{"formula": "distorted perovskite SrHfS3", "xc": "r2SCAN+rVV10", "ΔHf [eV/atom]": -2.11}
{"formula": "Tl2Zr(BO3)2", "sg": "R-3m", "xc": "optB86b-vdW", "ΔHf [eV/atom]": -2.39}